Crystal & Space group & Case & Method & Computed band gap [eV] \\
\hline
Pd$_{3}$Bi intermetallic & No. 51 & (100) surface, 21.1-Å-thick slab & HSE12 & 0.00 \\
Hf$_{4}$VS$_{8}$Se$_{2}$ & No. 8 & - & HSE06+D3(BJ) & 0.80 \\
Pt$_{2}$Pd$_{2}$Sn intermetallic & - & (100)-cut slab, thickness ≈ 9 Å, indexed as {100} in the underlying tetragonal cell & HSE06 & 0.00 \\
Sr4PbS5 & I4/mmm & (100) surface, 8.4 Å film & GAM & 1.79 \\
Hf$_{3}$Si (hafnium silicide) & - & (100)-cut slab, around 11 Å in thickness & HSE06 & 0.00 \\
ordered Ge$_{0.75}$Si$_{0.25}$ & No. 122 & (110) surface, 7.9 Å film with H-terminated surfaces & r²SCAN & 1.47 \\
Pd$_{2}$Al intermetallic & No. 139 & (001) surface, 14.8-Å-thick slab & HSE06 & 0.00 \\
Mg$_{2}$Sc$_{2}$Ag$_{3}$ intermetallic & No. 166 & (0001) surface, 14.2-Å-thick slab & HSE06 & 0.00 \\
InGa3Al6As6Sb4 & C2 & - & HSE06 & 1.46 \\
Y$_{2}$PdAg intermetallic & No. 123 & (110) surface, 9.9-Å-thick slab & HSE06 & 0.00 \\
BiBO$_{3}$ & No. 14 & (100) surface, 12.4-Å-thick slab & r²SCAN & 4.10 \\
MnPd$_{3}$Al$_{4}$ intermetallic & No. 123 & (110) surface, 8.4-Å-thick slab & r²SCAN & 0.00 \\
CsS (cesium sulfide) & No. 189 & - & TPSS & 1.91 \\
Nb$_{6}$Mo$_{5}$Rh intermetallic & No. 71 & - & HSE12 & 0.00 \\
SrSnTeO6 & P312 & (11-20) surface, 5.3 Å film & PBEsol & 1.91 \\
CsLiCdO$_{2}$ (cesium lithium cadmium oxide) & No. 2 & (010) surface, 22.5-Å-thick slab & HSE06 & 2.64 \\